{"compound": "Ca₂ZnSnF₈", "space_group": "P2/m, No. 10", "method": "r2SCAN shifted to the HSE06 gap", "threshold energy for direct absorption of 1 per micrometer [eV]": 5.21, "calculated excess of the optical onset over the energy gap [eV]": 0.74, "threshold energy for direct absorption of 10 per micrometer [eV]": 5.68, "coefficient of direct absorption for 589 nm light [per μm]": 0.00, "ideal solar cell efficiency for a 0.5 μm thick absorber with direct absorption only [%]": 0.0}